Mg2AsP7 (P1), +2% biaxial strain in the (001) plane by HSE06 => computed minimum direct band gap 1.286 eV, energy difference ΔE with respect to the unstrained lattice 5.682 meV per atom, ⟨σ∥⟩ (tension positive) 2.205 GPa
ordered Cd₀.₈Mg₀.₂Se₀.₈Te₀.₂ (Imm2, #44) by HSE06 => computed minimum direct band gap 1.557 eV
In3GaP3As (Pm), at 2 GPa by SCAN => computed minimum direct band gap 0.868 eV
RbAlAsH (P3m1, #156) by PBEsol => computed minimum direct band gap 1.987 eV
Cs₂Rb₂BeAsP (R3m, #160), +2.25% biaxial strain in the (0001) plane by DD-r2SCANH => computed minimum direct band gap 2.224 eV
Cd₃Pb₂STe₄ (R3m, #160) by r2SCANh+SOC => computed minimum direct band gap 0.891 eV
ordered Al₀.₂₅In₀.₇₅P₀.₇₅Sb₀.₂₅ (Pm, #6), -2.4% uniaxial strain along [100] by PBE0 => computed minimum direct band gap 1.652 eV
SnSeS₄ (P2/m, #10) by HSE06 => computed minimum direct band gap 2.078 eV
LiBSiO₄ (I4̄, #82) by GW (G0W0@HSE06) => computed minimum direct band gap 10.76 eV
Ba₂Nb₂O₇ (C2/m, #12), +1.5% uniaxial strain along [010] by DD-RSH-CAM => computed minimum direct band gap 7.710 eV
ordered In₀.₆Al₀.₄P₀.₄As₀.₆ (R3m, #160) by PBE0-1/3 => computed minimum direct band gap 2.512 eV
HgF (I4/mmm, #139) by vdW-DF2 => computed minimum direct band gap 1.844 eV